DFT results

With r2SCAN-D4/SMD//B3LYP-D4, we obtain for the breaking of the Si-O bond in a cluster model of SiO₂, Si(OSiH₃)₂Cl-OSiH₃, on reaction with HF₂⁻ in the aqueous phase (3 additional explicit water molecules, 1 M etchant, associative mechanism) (remark: this method missed its lab check; the change with temperature is unreliable) a log10 k (Eyring, per bond, k in s⁻¹, 80 °C, 1 M etchant) of 4.4. Calculations on the aqueous cleavage of the Sn-O bond of Sn(OH)3-OGa(OH)2(H2O) (a cluster model of an oxide of In, Ga, Zn or Sn, such as IGZO or ITO) by HF with H3O⁺ (with 3 extra waters treated explicitly, 1 mol L⁻¹ preassembled etchant, metal first coordinates the incoming group) with ωB97M-V/C-PCM//B3LYP-D4 (remark: this method missed its lab check; the change with temperature is unreliable; the metal has fewer neighbors than in many solids, so may react far more easily than its film; the metal may hold too few waters; ωB97M-V's barriers on metals are below measured ones; forms with a further bridge, which can be much lower, were left out) yield a common logarithm of the transition-state theory (TST) rate per bond per second with 1 molar pre-associated etchant at 80 °C of 2.1. With r2SCAN-D4/SMD//B3LYP-D4, we obtain for Ge–Ge bond oxidation in Ge(GeH₃)₃-GeH₃ (a germanium cluster model) by H₂O₂ in aqueous solution (one-step oxidation, [etchant] = 1 M, 3 extra explicit H2O) (remark: this method missed its lab check; the change with temperature is unreliable; B3LYP-D4 and ωB97M-V disagree, so the saddle may be misplaced; ωB97M-V's barriers for Ge and SiGe are far above those from measured etch rates) a log10 k (Eyring, per bond, k in s⁻¹, 80 °C, 1 M etchant) of -5.2. With PBE0-D3(BJ)/SMD//B3LYP-D4, we obtain for the aqueous-phase reaction of the F⁻ ion with the hydrogen-terminated Si10 cage that cleaves the Si(OH)₂-Si bond at an edge site representing the (100) surface (3 additional explicit water molecules, 1 M etchant, associative mechanism) (remark: this method missed its lab check; the change with temperature is unreliable) a log10 k (Eyring, per bond, k in s⁻¹, 80 °C, 1 M etchant) of 5.0. With PBE0-D3(BJ)/SMD//B3LYP-D4, we obtain for water attack facilitated by NH₃(aq) on the SiN_x model cluster Si(NH₂)₃-N(SiH₃)₂ with rupture of the Si–N bond (3 additional explicit water molecules, 1 M etchant, associative mechanism) (remark: this method missed its lab check; the change with temperature is unreliable; ωB97M-V's Si-N barriers are far below those from measured etch rates) a log10 k (Eyring, per bond, k in s⁻¹, 80 °C, 1 M etchant) of 2.0. Calculations on the Si–Si bond-breaking reaction in H2O solution between the OH⁻ anion and a corner Si(OH)-Si unit of the H-saturated Si10 cage representing a silicon (111) facet (microsolvated by 3 additional H2O, c(etchant) = 1 mol/L, direct path without an adduct) with LC-ωPBE-D3(BJ)/SMD//B3LYP-D4 (remark: this method missed its lab check; the change with temperature is unreliable; a lower path may exist) yield a log10 k (Eyring, per bond, k in s⁻¹, 80 °C, 1 M etchant) of -0.4. With LC-ωPBE-D3(BJ)/SMD//B3LYP-D4, we obtain for Si–O bond cleavage in Si(OSiH₃)F₂-OSiH₃ (a cluster model of SiO₂) by H₃PO₄ together with H₃O⁺ in aqueous solution (3 more waters included explicitly, 1 mol dm⁻³ etchant with its components already associated, proceeds associatively) (remark: this method missed its lab check; the change with temperature is unreliable) a common logarithm of the transition-state theory (TST) rate per bond per second with 1 molar pre-associated etchant at 80 °C of 2.1 and a common logarithm of the transition-state theory (TST) rate per bond per second with 1 molar pre-associated etchant at 160 °C of 2.2. With LC-ωPBE-D3(BJ)/SMD//B3LYP-D4, we obtain for the aqueous cleavage of the Si-O bond of Si(CH3)3-OSi(OH)3 (a cluster model of a silylated oxide or low-k film) by HF2⁻ with NH4⁺ (3 further explicit waters, etchant at 1 mol/L, its parts already together, direct path with no adduct) (remark: this method missed its lab check; the change with temperature is unreliable) a common logarithm of the transition-state theory (TST) rate per bond per second with 1 molar pre-associated etchant at 80 °C of -0.5. With r2SCAN-D4/SMD//B3LYP-D4, we obtain for the aqueous-phase scission of the Si-O linkage by F⁻ in the Si(CH₃)₃-OSiH₃ cluster representing a low-κ organosilicate dielectric (3 additional explicit water molecules, 1 M etchant, associative mechanism) (remark: this method missed its lab check; the change with temperature is unreliable) a log10 k (Eyring, per bond, k in s⁻¹, 80 °C, 1 M etchant) of -1.8. With LC-ωPBE-D3(BJ)/SMD//B3LYP-D4, we obtain for the aqueous cleavage of the Si-N bond of Si(NH2)3-N(SiH3)2 (a cluster model of silicon nitride) by HF2⁻ with NH4⁺ (3 further explicit waters, etchant at 1 mol/L, its parts already together, associative path) (remark: this method missed its lab check; the change with temperature is unreliable; probably overstates the barrier, as another protonated group would leave first; a lower path may exist; ωB97M-V's Si-N barriers are far below those from measured etch rates) a common logarithm of the transition-state theory (TST) rate per bond per second with 1 molar pre-associated etchant at 80 °C of -3.8. With r2SCAN-D4/SMD//B3LYP-D4, we obtain for H₃PO₄-induced splitting of SiF₃-OSiH₃ (SiO₂ model cluster) at its Si–O bond under aqueous conditions (3 additional explicit water molecules, 1 M etchant, associative mechanism) (remark: this method missed its lab check; the change with temperature is unreliable) a log10 k (Eyring, per bond, k in s⁻¹, 80 °C, 1 M etchant) of 4.9 and a log10 k (Eyring, per bond, k in s⁻¹, 160 °C, 1 M etchant) of 4.3. Calculations on the aqueous cleavage of the Si-N bond of Si(NH2)2-NH in the ring Si(NH2)2NH(SiH2NH)2 (a cluster model of silicon nitride) by F⁻ (3 additional explicit water molecules, 1 M etchant, associative mechanism) with LC-ωPBE-D3(BJ)/SMD//B3LYP-D4 (remark: this method missed its lab check; the change with temperature is unreliable; ωB97M-V's Si-N barriers are far below those from measured etch rates) yield a log10 k (Eyring, per bond, k in s⁻¹, 80 °C, 1 M etchant) of -1.3. With LC-ωPBE-D3(BJ)/SMD//B3LYP-D4, we obtain for the aqueous cleavage of the Si-O bond of SiF3-OSi(OH)2F (a cluster model of SiO2) by acid hydrolysis with H3O⁺ (3 further explicit waters, etchant at 1 mol/L, associative path) (remark: this method missed its lab check; the change with temperature is unreliable; probably too high, as the hydronium must stay beside the bond) a log10 k (Eyring, per bond, k in s⁻¹, 80 °C, 1 M etchant) of 0.3 and a log10 k (Eyring, per bond, k in s⁻¹, 160 °C, 1 M etchant) of 0.6. Calculations on the aqueous cleavage of the Si-O bond of Si(OH)3-OAs(OH)2 (a cluster model of arsenic-doped oxide) by water (helped by H3PO4) (3 additional explicit water molecules, 1 M etchant, associative mechanism) with ωB97M-V/C-PCM//B3LYP-D4 (remark: this method missed its lab check; the change with temperature is unreliable) yield a log10 k (Eyring, per bond, k in s⁻¹, 80 °C, 1 M etchant) of -1.1 and a log10 k (Eyring, per bond, k in s⁻¹, 160 °C, 1 M etchant) of -0.5. Calculations on the wet-etch step in which aqueous HF₂⁻ breaks the Si-H bond of the silicon model cluster SiH(SiH₃)₂-H (1 further explicit water, etchant at 1 mol/L, associative path) with DLPNO-CCSD(T)/CBS//B3LYP-D4 plus ωB97M-V/SMD solvation (remark: this method missed its lab check; the change with temperature is unreliable; B3LYP-D4 and ωB97M-V disagree, so the saddle may be misplaced; with so few waters the separated reactants lie too high, so the etchant seems too reactive) yield a log10 k (Eyring, per bond, k in s⁻¹, 80 °C, 1 M etchant) of -1.3. With LC-ωPBE-D3(BJ)/SMD//B3LYP-D4, we obtain for the aqueous cleavage of the Si-O bond of Si(CH3)3-OSiH3 (a cluster model of a low-k organosilicate) by water (helped by acetic acid) (microsolvated by 3 additional H2O, c(etchant) = 1 mol/L, direct path without an adduct) (remark: this method missed its lab check; the change with temperature is unreliable) a log10 k (Eyring, per bond, k in s⁻¹, 80 °C, 1 M etchant) of -3.6. Calculations on HF-mediated Si–N bond cleavage in the Si(NHSiH₃)₂(OH)-NHSiH₃ cluster model of SiN_x in water (3 additional explicit water molecules, 1 M etchant, associative mechanism) with PBE0-D3(BJ)/SMD//B3LYP-D4 (remark: this method missed its lab check; the change with temperature is unreliable; ωB97M-V's Si-N barriers are far below those from measured etch rates) yield a log10 k (Eyring, per bond, k in s⁻¹, 80 °C, 1 M etchant) of 3.5. Calculations on Si(OH)₃–NHCH₃ + H2O (aqueous Si–N cleavage assisted by H₃PO₄, SiCN cluster model) (3 additional explicit water molecules, 1 M etchant, associative mechanism) with LC-ωPBE-D3(BJ)/SMD//B3LYP-D4 (remark: this method missed its lab check; the change with temperature is unreliable; ωB97M-V's Si-N barriers are far below those from measured etch rates) yield a log10 k (Eyring, per bond, k in s⁻¹, 80 °C, 1 M etchant) of 6.2 and a log10 k (Eyring, per bond, k in s⁻¹, 160 °C, 1 M etchant) of 7.6. With DLPNO-CCSD(T)/CBS//B3LYP-D4 plus ωB97M-V/SMD solvation, we obtain for the aqueous cleavage of the Si-O bond of Si(OH)3-OSi(OH)3 (a cluster model of SiO2) by HF (3 further explicit waters, etchant at 1 mol/L, associative path) (remark: this method missed its lab check; the change with temperature is unreliable) a log10 k (Eyring, per bond, k in s⁻¹, 80 °C, 1 M etchant) of 0.6. With ωB97M-V/C-PCM//B3LYP-D4, we obtain for acidic Hf–N hydrolysis of Hf(OH)₃-NHHf(OH)₃ (oxidized Hf nitride surface cluster) with H₃O⁺(aq) (3 extra explicit H2O, [etchant] = 1 M, hydrolysis pathway) (remark: this method missed its lab check; the change with temperature is unreliable; rough, as its top isn't a saddle; the metal has fewer neighbors than in many solids, so may react far more easily than its film; the metal may hold too few waters; ωB97M-V's barriers on metals are below measured ones; forms with a further bridge, which can be much lower, were left out) a log10 k (Eyring, per bond, k in s⁻¹, 80 °C, 1 M etchant) of 3.4 and a log10 k (Eyring, per bond, k in s⁻¹, 160 °C, 1 M etchant) of 5.2. With LC-ωPBE-D3(BJ)/SMD//B3LYP-D4, we obtain for the breaking of the Si-O bond in a cluster model of SiO₂, Si(OH)₂F-OSi(OH)₃, on reaction with H₂PO₄⁻ in the aqueous phase (3 additional explicit water molecules, 1 M etchant, associative mechanism) (remark: this method missed its lab check; the change with temperature is unreliable) a log10 k (Eyring, per bond, k in s⁻¹, 80 °C, 1 M etchant) of 5.6 and a log10 k (Eyring, per bond, k in s⁻¹, 160 °C, 1 M etchant) of 5.6. Calculations on the aqueous cleavage of the V-O bond of VO(OH)2-OVO(OH)2 (a cluster model of V2O5) by H2O2 (keeping its O-O bond) (3 further explicit waters, etchant at 1 mol/L, a path on which the metal first binds the new group) with ωB97M-V/C-PCM//B3LYP-D4 (remark: this method missed its lab check; the change with temperature is unreliable; the metal has fewer neighbors than in many solids, so may react far more easily than its film; the metal may hold too few waters; ωB97M-V's barriers on metals are below measured ones; forms with a further bridge, which can be much lower, were left out) yield a log10 k (Eyring, per bond, k in s⁻¹, 80 °C, 1 M etchant) of 2.4. With ωB97M-V/C-PCM//B3LYP-D4, we obtain for the aqueous cleavage of the Si-O bond of Si(CH2NH2)(OH)2-OSiH3 (a cluster model of a low-k film or a silane's monolayer) by water (helped by H3PO4) (3 further explicit waters, etchant at 1 mol/L, associative path) (remark: this method missed its lab check; the change with temperature is unreliable) a log10 k (Eyring, per bond, k in s⁻¹, 80 °C, 1 M etchant) of 5.0 and a log10 k (Eyring, per bond, k in s⁻¹, 160 °C, 1 M etchant) of 6.2. Calculations on the aqueous oxidation of the Si-Si bond of SiH2(SiH3)-SiH3 (a cluster model of silicon) by H2O2 with HF (3 further explicit waters, etchant at 1 mol/L, its parts already together, one-step oxidation) with PBE0-D3(BJ)/SMD//B3LYP-D4 (remark: this method missed its lab check; the change with temperature is unreliable) yield a common logarithm of the transition-state theory (TST) rate per bond per second with 1 molar pre-associated etchant at 80 °C of -5.4.